DFT results

| compound | space group | system | functional | remark | formation energy [eV] |
|---|---|---|---|---|---|
| TaCoSi | Pnma | neutral Co-on-Si antisite, 24-atom cell, from the pure elements | PET-OMat-S (machine-learned potential) | - | 1.89 |
| Hf5In | P4/mmm | V_In^0 defect, 24-atom host supercell, In-rich regime | DFT (r2SCAN) | - | 2.36 |
| RbCaCl3 | R3c | V_Cl^0 defect, 30-atom cell, chemical potentials of the pure elements | r2SCAN+D4 | - | 4.89 |
| 1T-CrTe2 | - | H_i^0 defect, 27-atom host supercell, Cr-rich regime | SevenNet-0 (machine-learned potential) | doubtful: it includes the strain energy of another functional's geometry | 0.65 |
| ordered ZnGe0.5Si0.5N2 | Pm | N_Zn^0 defect (4-fold site), 32-atom cell, chemical potentials of the pure elements | DFT (LDA) | doubtful: it includes the strain energy of another functional's geometry | 4.50 |
| ordered In0.75Al0.25As0.5Sb0.5 | Amm2 | F_i^0 defect, 32-atom cell, chemical potentials of the pure elements | SevenNet-l3i5 (machine-learned potential) | - | -3.41 |
| Hf3Pt2NiAl3 | P31m | neutral Ni-on-Pt antisite, 27-atom cell, from the pure elements | rSCAN | doubtful: it includes the strain energy of another functional's geometry | 1.45 |
| Fe4ZnGaC2 | P-6m2 | V_Zn^0 defect, 32-atom cell, chemical potentials of the pure elements | DFT (r2SCAN) | doubtful: it includes the strain energy of another functional's geometry | 1.34 |